formula, case, theory, remark, result
free pair of neutral titanium and bromine atoms, "lowest-energy state found, ratio of the interatomic potential to the unscreened nuclear repulsion", scalar-relativistic r2SCAN, not checked against measurements, screening function φ(0.6 Å) 0.0403; screening function φ(0.7 Å) 0.0289; screening function φ(0.8 Å) 0.0211
free pair of neutral helium and nitrogen atoms, "lowest-energy state found, ratio of the interatomic potential to the unscreened nuclear repulsion", scalar-relativistic r2SCAN, not checked against measurements, screening function φ(1.2 Å) 0.0214; screening function φ(1.3 Å) 0.0209; screening function φ(1.4 Å) 0.0161; screening function φ(1.5 Å) 0.0123; screening function φ(1.6 Å) 0.00923; screening function φ(1.8 Å) 0.00510
free pair of neutral beryllium and fluorine atoms, "lowest-energy state found, ratio of the interatomic potential to the unscreened nuclear repulsion", scalar-relativistic r2SCAN, not checked against measurements, screening function φ(0.25 Å) 0.274; screening function φ(0.3 Å) 0.221; screening function φ(0.35 Å) 0.183; screening function φ(0.4 Å) 0.156; screening function φ(0.45 Å) 0.136; screening function φ(0.5 Å) 0.117
free pair of neutral titanium and iodine atoms, "lowest-energy state found, ratio of the interatomic potential to the unscreened nuclear repulsion", scalar-relativistic r2SCAN, not checked against measurements, screening function φ(0.25 Å) 0.175; screening function φ(0.3 Å) 0.135; screening function φ(0.35 Å) 0.106; screening function φ(0.4 Å) 0.0856; screening function φ(0.45 Å) 0.0700; screening function φ(0.5 Å) 0.0577
free pair of neutral helium and tungsten atoms, "lowest-energy state found, ratio of the interatomic potential to the unscreened nuclear repulsion", scalar-relativistic r2SCAN, not checked against measurements, screening function φ(0.35 Å) 0.111; screening function φ(0.4 Å) 0.0894; screening function φ(0.45 Å) 0.0727; screening function φ(0.5 Å) 0.0593
free pair of neutral nickel and tantalum atoms, "lowest-energy state found, ratio of the interatomic potential to the unscreened nuclear repulsion", scalar-relativistic r2SCAN, "not checked against measurements; lacks spin-orbit coupling, which matters here", screening function φ(1.6 Å) 0.000142; screening function φ(1.8 Å) -8.51e-05; screening function φ(2 Å) -0.000180
free pair of neutral krypton and osmium atoms, "lowest-energy state found, ratio of the interatomic potential to the unscreened nuclear repulsion", scalar-relativistic r2SCAN, not checked against measurements, screening function φ(0.8 Å) 0.0117; screening function φ(0.9 Å) 0.00818; screening function φ(1 Å) 0.00573
free pair of neutral indium and barium atoms, "lowest-energy state found, ratio of the interatomic potential to the unscreened nuclear repulsion", scalar-relativistic r2SCAN, not checked against measurements, screening function φ(2.4 Å) 6.65e-05; screening function φ(2.6 Å) -1.59e-05; screening function φ(2.8 Å) -6.5e-05
free pair of neutral rubidium and cesium atoms, "lowest-energy state found, ratio of the interatomic potential to the unscreened nuclear repulsion", scalar-relativistic r2SCAN, not checked against measurements, screening function φ(3.75 Å) -1.4e-05
free pair of neutral hydrogen and chromium atoms, "lowest-energy state found, ratio of the interatomic potential to the unscreened nuclear repulsion", scalar-relativistic r2SCAN, not checked against measurements, screening function φ(0.6 Å) 0.0643; screening function φ(0.7 Å) 0.0440; screening function φ(0.8 Å) 0.0296; screening function φ(0.9 Å) 0.0189; screening function φ(1 Å) 0.0105; screening function φ(1.1 Å) 0.00407
free pair of neutral beryllium and barium atoms, "lowest-energy state found, ratio of the interatomic potential to the unscreened nuclear repulsion", scalar-relativistic r2SCAN, not checked against measurements, screening function φ(0.9 Å) 0.0235; screening function φ(1 Å) 0.0181; screening function φ(1.1 Å) 0.0138; screening function φ(1.2 Å) 0.0104; screening function φ(1.3 Å) 0.00776; screening function φ(1.4 Å) 0.00578
an isolated pair of neutral F and Ga atoms, "lowest electronic state found, the interaction energy over the bare nuclei's repulsion", scalar-relativistic r2SCAN, not checked against measurements, screening function φ(0.15 Å) 0.351; screening function φ(0.2 Å) 0.267; screening function φ(0.25 Å) 0.211; screening function φ(0.3 Å) 0.170; screening function φ(0.35 Å) 0.134; screening function φ(0.4 Å) 0.105
an isolated pair of neutral Zn and Tc atoms, "lowest electronic state found, the interaction energy over the bare nuclei's repulsion", scalar-relativistic r2SCAN, not checked against measurements; r2SCAN's free Tc atom has a configuration that isn't the lowest in CCSD(T), screening function φ(1 Å) 0.00716; screening function φ(1.1 Å) 0.00503; screening function φ(1.2 Å) 0.00353; screening function φ(1.3 Å) 0.00248; screening function φ(1.4 Å) 0.00175; screening function φ(1.5 Å) 0.00120
an isolated pair of neutral Sc and Ti atoms, "lowest electronic state found, the interaction energy over the bare nuclei's repulsion", scalar-relativistic r2SCAN, not checked against measurements, screening function φ(0.2 Å) 0.266; screening function φ(0.25 Å) 0.209; screening function φ(0.3 Å) 0.165; screening function φ(0.35 Å) 0.130; screening function φ(0.4 Å) 0.103; screening function φ(0.45 Å) 0.0838
free pair of neutral vanadium and iridium atoms, "lowest-energy state found, ratio of the interatomic potential to the unscreened nuclear repulsion", scalar-relativistic r2SCAN, not checked against measurements, screening function φ(0.7 Å) 0.0189; screening function φ(0.8 Å) 0.0122; screening function φ(0.9 Å) 0.00796
free pair of neutral aluminum and germanium atoms, "lowest-energy state found, ratio of the interatomic potential to the unscreened nuclear repulsion", scalar-relativistic r2SCAN, not checked against measurements, screening function φ(1.8 Å) 0.000224; screening function φ(2 Å) -0.000440; screening function φ(2.2 Å) -0.000861
free pair of neutral fluorine and magnesium atoms, "lowest-energy state found, ratio of the interatomic potential to the unscreened nuclear repulsion", scalar-relativistic r2SCAN, not checked against measurements, screening function φ(0.4 Å) 0.139; screening function φ(0.45 Å) 0.112; screening function φ(0.5 Å) 0.0918; screening function φ(0.6 Å) 0.0641; screening function φ(0.7 Å) 0.0480; screening function φ(0.8 Å) 0.0375
free pair of neutral nitrogen and neon atoms, "lowest-energy state found, ratio of the interatomic potential to the unscreened nuclear repulsion", scalar-relativistic r2SCAN, not checked against measurements, screening function φ(1.3 Å) 0.00755; screening function φ(1.4 Å) 0.00666; screening function φ(1.5 Å) 0.00590; screening function φ(1.6 Å) 0.00431; screening function φ(1.8 Å) 0.00223; screening function φ(2 Å) 0.00111
free pair of neutral nickel and technetium atoms, "lowest-energy state found, ratio of the interatomic potential to the unscreened nuclear repulsion", scalar-relativistic r2SCAN, not checked against measurements; r2SCAN's free Tc atom has a configuration that isn't the lowest in CCSD(T), screening function φ(0.9 Å) 0.00939; screening function φ(1 Å) 0.00626; screening function φ(1.1 Å) 0.00413; screening function φ(1.2 Å) 0.00268; screening function φ(1.3 Å) 0.00170; screening function φ(1.4 Å) 0.00103
free pair of neutral beryllium and sulfur atoms, "lowest-energy state found, ratio of the interatomic potential to the unscreened nuclear repulsion", scalar-relativistic r2SCAN, not checked against measurements, screening function φ(0.07 Å) 0.634; screening function φ(0.1 Å) 0.539; screening function φ(0.125 Å) 0.475; screening function φ(0.15 Å) 0.422; screening function φ(0.2 Å) 0.344; screening function φ(0.25 Å) 0.286
free pair of neutral nitrogen and bromine atoms, "lowest-energy state found, ratio of the interatomic potential to the unscreened nuclear repulsion", scalar-relativistic r2SCAN, not checked against measurements, screening function φ(1.5 Å) -0.000495; screening function φ(1.6 Å) -0.000966
an isolated pair of neutral Si and As atoms, "lowest electronic state found, the interaction energy over the bare nuclei's repulsion", scalar-relativistic r2SCAN, not checked against measurements, screening function φ(1.8 Å) -0.000560; screening function φ(2 Å) -0.000976
an isolated pair of neutral Cd and La atoms, "lowest electronic state found, the interaction energy over the bare nuclei's repulsion", scalar-relativistic r2SCAN, not checked against measurements; r2SCAN's free La atom has a configuration that isn't the lowest in CCSD(T), screening function φ(3 Å) -3.41e-05
free pair of neutral manganese and yttrium atoms, "lowest-energy state found, ratio of the interatomic potential to the unscreened nuclear repulsion", scalar-relativistic r2SCAN, not checked against measurements, screening function φ(0.6 Å) 0.0387; screening function φ(0.7 Å) 0.0263; screening function φ(0.8 Å) 0.0171; screening function φ(0.9 Å) 0.0111; screening function φ(1 Å) 0.00730; screening function φ(1.1 Å) 0.00483
an isolated pair of neutral Fe atoms, "lowest electronic state found, the interaction energy over the bare nuclei's repulsion", scalar-relativistic r2SCAN, not checked against measurements, screening function φ(0.25 Å) 0.189; screening function φ(0.3 Å) 0.146; screening function φ(0.35 Å) 0.116; screening function φ(0.4 Å) 0.0937; screening function φ(0.45 Å) 0.0738; screening function φ(0.5 Å) 0.0569
free pair of neutral arsenic and cesium atoms, "lowest-energy state found, ratio of the interatomic potential to the unscreened nuclear repulsion", scalar-relativistic r2SCAN, not checked against measurements, screening function φ(1.3 Å) 0.00339; screening function φ(1.4 Å) 0.00250; screening function φ(1.5 Å) 0.00182; screening function φ(1.6 Å) 0.00130; screening function φ(1.8 Å) 0.000645; screening function φ(2 Å) 0.000297
an isolated pair of neutral Ti and Cu atoms, "lowest electronic state found, the interaction energy over the bare nuclei's repulsion", scalar-relativistic r2SCAN, not checked against measurements, screening function φ(0.5 Å) 0.0606; screening function φ(0.6 Å) 0.0376; screening function φ(0.7 Å) 0.0243
an isolated pair of neutral H and Se atoms, "lowest electronic state found, the interaction energy over the bare nuclei's repulsion", scalar-relativistic r2SCAN, not checked against measurements, screening function φ(0.6 Å) 0.0577; screening function φ(0.7 Å) 0.0384; screening function φ(0.8 Å) 0.0235; screening function φ(0.9 Å) 0.0124; screening function φ(1 Å) 0.00435; screening function φ(1.1 Å) -0.00140
free pair of neutral neon and iron atoms, "lowest-energy state found, ratio of the interatomic potential to the unscreened nuclear repulsion", scalar-relativistic r2SCAN, not checked against measurements, screening function φ(0.45 Å) 0.0865; screening function φ(0.5 Å) 0.0687; screening function φ(0.6 Å) 0.0453; screening function φ(0.7 Å) 0.0317; screening function φ(0.8 Å) 0.0230; screening function φ(0.9 Å) 0.0166
an isolated pair of neutral Cr atoms, "lowest electronic state found, the interaction energy over the bare nuclei's repulsion", scalar-relativistic r2SCAN, not checked against measurements, screening function φ(1.1 Å) 0.00336; screening function φ(1.2 Å) 0.00183; screening function φ(1.3 Å) 0.000896; screening function φ(1.4 Å) 0.000400; screening function φ(1.5 Å) 0.000152; screening function φ(1.6 Å) 2.37e-05
free pair of neutral chromium and yttrium atoms, "lowest-energy state found, ratio of the interatomic potential to the unscreened nuclear repulsion", scalar-relativistic r2SCAN, not checked against measurements, screening function φ(1.2 Å) 0.00371; screening function φ(1.3 Å) 0.00245; screening function φ(1.4 Å) 0.00158; screening function φ(1.5 Å) 0.000998; screening function φ(1.6 Å) 0.000579; screening function φ(1.8 Å) 0.000145
free pair of neutral potassium and antimony atoms, "lowest-energy state found, ratio of the interatomic potential to the unscreened nuclear repulsion", scalar-relativistic r2SCAN, not checked against measurements, screening function φ(2 Å) 0.000625; screening function φ(2.2 Å) 0.000360; screening function φ(2.4 Å) 0.000114; screening function φ(2.6 Å) -4.58e-05; screening function φ(2.8 Å) -0.000153